Computed values

polar orthorhombic (Pca21) Hf0.5Zr0.5O2 with Al on 3.12% of the cation sites and Ta on 3.12% of the cation sites, stress-free, one quasi-random Hf15Zr15AlTaO64 cell | LDA (remark: not checked against measurements) | mean optical permittivity: 5.32
ZrO2 (polar orthorhombic Pca2₁) doped with Fe on 12.5% of the cation sublattice and charge-balanced by vacancies on 3.12% of O sites, stress-free, one quasi-random Zr28Fe4O62 cell | LDA (remark: not checked against measurements; the gap is narrow, which makes responses unsure) | mean optical permittivity: 5.80
Ca-doped m-ZrO2 (P21/c), 9.38 cat% Ca, with 4.69% compensating O vacancies, stress-free, one quasi-random Zr29Ca3O61 cell | r2SCAN+rVV10 (remark: not checked against measurements) | mean optical permittivity: 4.66
dual cation-doped m-HfO2 (P21/c) with Al on 12.5% and Si on 6.25% of cation sites and charge-compensating vacancies on 3.12% of O sites, stress-free, one quasi-random Hf26Al4Si2O62 cell | r²SCAN (remark: not checked against measurements) | mean optical permittivity: 4.24
HfO2:(La,W) in the polar Pca2₁ phase, on 12.5% and 6.25% of cation sites respectively, stress-free, one quasi-random Hf26La4W2O64 cell | LDA (remark: not checked against measurements) | mean optical permittivity: 5.29
La-doped tetragonal (P42/nmc) Hf0.75Zr0.25O2 with La on 6.25% of cation sites and compensating vacancies on 1.56% of O sites, stress-free, one quasi-random Hf23Zr7La2O63 cell | r²SCAN (remark: not checked against measurements; the tetragonal cell is distorted, and is tetragonal only on average; the cell is held, and may deform if free) | mean optical permittivity: 4.77
Tm-doped m-ZrO2 (P21/c), 18.8 cat% Tm, with 4.69% compensating O vacancies, stress-free, one quasi-random Zr26Tm6O61 cell | r²SCAN (remark: not checked against measurements; the monoclinic phase is strongly distorted) | mean optical permittivity: 4.62
ZrO2:(Ba,Ta) in the polar Pca2₁ phase, on 3.12% and 6.25% of cation sites respectively, stress-free, one quasi-random Zr29Ta2BaO64 cell | r²SCAN (remark: not checked against measurements) | mean optical permittivity: 5.06
tetragonal (P42/nmc) HfO2 with Si on 3.12% of the cation sites, stress-free, one quasi-random Hf31SiO64 cell | HSE06 (remark: not checked against measurements; the tetragonal cell is distorted, and is tetragonal only on average; the cell is held, and may deform if free) | mean optical permittivity: 4.36
P42/nmc ZrO2 with 12.5 cation% Ge layered plane by plane into adjacent cation planes normal to the polar phase's c-axis, stress-free, Zr28Ge4O64 cell | PBEsol (remark: not checked against measurements) | mean optical permittivity: 5.45
Pca2₁ HfO2 with 25% Ce on the cation sites, stress-free, one quasi-random Hf24Ce8O64 cell | PBEsol (remark: not checked against measurements) | mean optical permittivity: 5.83
tetragonal (P42/nmc) HfO2 with Si on 12.5% of the cation sites, with the dopants filling adjacent cation planes in turn, normal to the polar phase's a axis, stress-free, Hf28Si4O64 cell | HSE06 (remark: not checked against measurements; the tetragonal cell is distorted, and is tetragonal only on average) | mean optical permittivity: 4.25
In-doped tetragonal (P42/nmc) ZrO2 with In on 6.25% of cation sites and compensating vacancies on 1.56% of O sites, clamped to the polar phase's (001) plane at 0% biaxial strain, in its own lowest orientation, one quasi-random Zr30In2O63 cell | r2SCAN+rVV10 (remark: not checked against measurements) | mean optical permittivity: 5.03
polar orthorhombic (Pca21) ZrO2 with La on 12.5% of the cation sites and Ta on 12.5% of the cation sites, stress-free, one quasi-random Zr24La4Ta4O64 cell | r²SCAN (remark: not checked against measurements; the polar phase is strongly distorted) | mean optical permittivity: 4.93
HfO2:(Lu,Ta) in the polar Pca2₁ phase, on 12.5% and 12.5% of cation sites respectively, stress-free, one quasi-random Hf24Lu4Ta4O64 cell | PBEsol (remark: not checked against measurements) | mean optical permittivity: 5.22
Y-doped m-HfO2 (P21/c), 6.25 cat% Y, with 1.56% compensating O vacancies, stress-free, one quasi-random Hf30Y2O63 cell | PBEsol (remark: not checked against measurements) | mean optical permittivity: 4.88